DFT results

Compound & Case & Functional & Remark & A_iso(¹⁷⁷Hf) [MHz] & ¹⁷⁷Hf anisotropic hyperfine parameter b (A∥ = a + 2b) [MHz] \\
\hline
baddeleyite-type hafnia & complex formed by scandium on the hafnium site and lanthanum on the hafnium site (ScHf–LaHf), charge -1, spin 1/2, about C1 symmetry, nucleus: Hf with 7 O at 2.02 to 2.30 Å, 3.82 Å from the atom with the most spin & r2SCAN on HSE06 geometries & this charge is never the stable one; the isotropic part lacks core polarization & -1.16 & 2.07 \\